First-principles data

At the DFT (r2SCAN) level, Ir6RuCo (P4/mmm) shows a volume per atom of 13.8 Å^3/atom.
According to DFT (r2SCAN), Ni2Fe3 (R-3m) has a worst-axis ρ0λ of 10.6 ×10⁻¹⁶ Ω m² and a spin polarization P of the electric current of 60 %.